Simulation summary

[HSE06 + SOC] CuK2As in Cmcm, #63, negative charge carriers (e⁻): largest ratio of power factor to scattering time at 300 K = 4.7 ×10¹⁰ W/(m K² s), largest ratio of power factor to scattering time at 600 K = 17 ×10¹⁰ W/(m K² s), largest ratio of power factor to scattering time at 900 K = 33 ×10¹⁰ W/(m K² s)
[r²SCAN] NbCaO4 in P-1, #2: percentage lattice strain Δa/a at 1% volume dilatation = 0.21, percent change in lattice parameter b per 1% change in volume = 0.41, percentage change in lattice constant c for a volume change of 1% = -0.01
[r2SCAN+U] Mn2ErO5 in Pbam, #55: cV(298 K) = 0.410 J/g·K
[r²SCAN] Ag2SrGeSe2S2 in C2, #5: wavenumber of the most intense infrared band = 378 1/cm, integrated IR intensity (strongest peak) = 346 km/mol, total integrated IR intensity = 1670 km/mol, ωLO,max = 397 1/cm
[r²SCAN] IrCa3N3 in Cmcm, #63: rms displacement of N along the a axis at 298 K = 0.082 Å, rms displacement u_rms of N along [010] at T = 298 K = 0.089 Å, u_rms of N along c at 298 K = 0.082 Å
[r²SCAN] ordered Mg0.5Hg0.5S in I-42d, #122: average ħω_LO = 26 meV
[r²SCAN] GaScMnS4 in Pnma, #62, T = 300 K: frequency below which phonons contribute 50% of κL = 43 1/cm, frequency below which phonons contribute 90% of κL = 123 1/cm
[r²SCAN] Ti6O13H2 in C2/m, #12, T = 300 K: lattice thermal conductivity along the a axis = 3.0 W/mK, κ_lat (b axis) = 8.0 W/mK, LTC along the c-axis = 6.4 W/mK